Calculations on (Zn, Si)-codoped w-AlN with Zn on 8.33% and Si on 8.33% of cation sites (fully relaxed, single Al40Zn4Si4N48 SQS, single domain) with r2SCAN (remark: not checked against measurements) yield an e33 piezoelectric coefficient of 1.34 C/m2, an e31 piezoelectric coefficient of -0.55 C/m2, an e15 piezoelectric coefficient of -0.30 C/m2 and an e31,f of -0.92 C/m2.
Calculations on wurtzite AlN with As on 4.17% of the anion sites (stress-free, Al48N46As2 cell, single domain) with r2SCAN (remark: not checked against measurements) yield an e33 piezoelectric coefficient of 1.38 C/m2, an e31 piezoelectric coefficient of -0.49 C/m2, an e15 piezoelectric coefficient of -0.28 C/m2 and an e31,f of -0.85 C/m2.